DFT results

- elemental silicon, complex of substitutional Al and substitutional B (AlSi–BSi), charge -1, spin 1/2, about C3v symmetry, nucleus: Si with 4 Si at 2.36 to 2.37 Å, 6.44 Å from the atom with the most spin, mean of 3 alike: r²SCAN on HSE06 geometries (remark: probably depends on the cell's size) N↑ − N↓ in the atom's Voronoi cell 0.011 electrons